First-principles data

LaLu₃N₂Se₂F₂ in No. 8 / r²SCAN+SOC / mixing enthalpy with respect to C2/m La₂NSeF and C2/m Lu₂NSeF: 53.15 meV per atom
LaLuNSeF in No. 12 / r²SCAN+SOC (remark: doubtful: the cell and its end members may not have kept one structure) / mixing enthalpy with respect to C2/m La₂NSeF and C2/m Lu₂NSeF: 70.13 meV per atom